formula, symmetry, method, isotropic aggregate VP [km s⁻¹], transverse sound velocity vt of the polycrystalline aggregate [km s⁻¹], θD from the mean sound velocity [K]
CuMoZr₂, Fm-3m, PET-OMAD-S (machine-learned potential), 5.029, 2.453, 317.1
GaCuPdIr, F-43m, PET-OMAD-S (machine-learned potential), 4.512, 2.084, 295.1
SnCaSr₂TeSe₃, Pm, DFT (PBEsol), 4.061, 2.320, 248.5
Mo₅Ta₃, Im-3m, PET-OMAD-S (machine-learned potential), 4.963, 2.332, 309.7
VZn₂O₄, C2/m, DFT (PBEsol), 5.273, 2.643, 394.9
InHf₅N₄, Pm, r2SCAN+D3(BJ), 5.086, 2.930, 401.9
Ir₇Ni, Fm-3m, PET-OMat-S (machine-learned potential), 5.138, 2.919, 399.3
SnZnBa₂, Fm-3m, PBEsol+D3(BJ), 3.149, 1.800, 186.0
GaIn₅P₄As₂, P1, PET-OMAD-S+D3(BJ) (machine-learned potential), 4.563, 2.404, 275.2
BaSrFe4P2As2, Amm2, DFT (PBEsol), 5.113, 2.931, 374.4
Lu₂AsPO₈, I-4m2, DFT (PBEsol), 5.967, 3.143, 455.9
KRbH2I4, I422, DFT (LDA), 2.381, 1.253, 131.2
Ga₂Au₃CuCa₄, Cm, DFT (PBEsol), 3.667, 1.856, 221.6
AlCo₂Si₃, Pn-3m, GAM, 7.562, 3.755, 537.5
AgZnAu₁₀, C2/m, DFT (PBEsol), 3.397, 1.296, 171.1
Mg2PbGeP2As2, C2, DFT (PBEsol), 4.398, 2.286, 259.4